According to r²SCAN+rVV10//rev-vdW-DF2, the surface reaction Zn(C2H5)(ads) + WOF4(ads) → Zn(C2H5)F(ads) + WOF3(ads) on W(110) (remark: the same calculation in rev-vdW-DF2 missed its lab check; a lower path, on which other bonds change too, may exist; only an estimate, as no saddle converged) has a transition-state energy relative to the separately adsorbed reactants of 1.15 eV.

At the RPBE//rev-vdW-DF2 level, the step HI* + Cl* → HCl* + I* on Ir(111) with a preadsorbed Cl coverage of 7.8 nm⁻² (surface cell area 1.03 nm²) (remark: the layer rearranges into a higher form than its reference, and a lower one may exist; the barrier may be too high, as the path starts above the reactants' lowest state; the search may have missed a lower arrangement of the layer) shows a transition-state energy relative to the separately adsorbed reactants of 1.11 eV and a reverse barrier referenced to the products adsorbed separately of 2.39 eV.